Calculated properties

When In2Ga2AlP5 in R3m is calculated with DFT-PBEsol, the hole eff. mass (directional harmonic avg.) is 0.237 m_0.
When cubic NaNbO₃ is calculated with DFT (r2SCAN) (remark: doubtful), the hole eff. mass (directional harmonic avg.) is 1.580 m_0.
When I1 Mg2 P1 in P3m1 is calculated with rSCAN (remark: doubtful), the hole eff. mass (directional harmonic avg.) is 0.523 m_0.
We ran GFN1-xTB (tight binding) on 6H-SiC in P6₃mc and found that its hole eff. mass (directional harmonic avg.) is 0.888 m_0. Experimentally, it has a hole mass of 1 m_e (6H, single overall value).
When ZrSi2N4 in Pm (-3.6% uniaxial strain along [010], other dimensions held) is calculated with GFN1-xTB (tight binding) (remark: doubtful), the hole eff. mass (directional harmonic avg.) is 1.914 m_0.
We ran DFT-PBEsol on SrPbTi2O6 in I-42m (remark: doubtful) and found that its hole eff. mass (directional harmonic avg.) is 1.039 m_0.
We ran AM05 on LiPb2LaTi4O12 in I4/mmm (remark: doubtful) and found that its hole eff. mass (directional harmonic avg.) is 1.398 m_0.
We ran DFT-PBE on Al2 Ga3 N6 Sc1 in Cm and found that its hole eff. mass (directional harmonic avg.) is 1.436 m_0.